Computed values

cubic perovskite BaMoO₃
functional: DFT-PBE
remark: without LO-TO splitting
highest zone-center phonon: 508 cm⁻¹

cubic Sc₃SnGe (space group Pm3̄m)
functional: DFT-PBEsol
Poisson's ratio (Hill average): 0.251
longitudinal speed of sound in a polycrystal: 5.212 km/s
transverse speed of sound in a polycrystal: 3.005 km/s
elastic Debye temperature: 342.6 K

CdI2-type titanium ditelluride, using the ZrTe₂ cell parameters
functional: PBE+D3(BJ)
lowest optical phonon at the zone centre (negative if imaginary): 95.06 cm⁻¹

monoclinic ordered CuGa₀.₅Al₀.₅O₂ (space group P2/m), using the Cu₂InAlO₄ cell parameters
functional: DFT-PBE
theoretical smallest direct gap: 0.761 eV

rhombohedral CoMn (space group R3̄m)
functional: DFT-PBEsol
remark: doubtful
formation energy: 0.03 eV per atom

orthorhombic RhIr₃O₈ (space group Cmmm), biaxially strained by +1% in the (001) plane
functional: DFT (LDA)
density of states within about 0.4 eV of the Fermi level: 0.477 states/eV per atom
mean in-plane stress, positive in tension: 4.566 GPa

rhombohedral MnZnTe₂ (space group R3̄m)
functional: DFT-PBE
volume: 24.6 Å³ per atom

tetragonal ordered Cd₀.₂Mg₀.₈O (space group I4̄m2), biaxially strained by -1.6% in the (001) plane
functional: DFT-PBEsol
theoretical smallest direct gap: 1.786 eV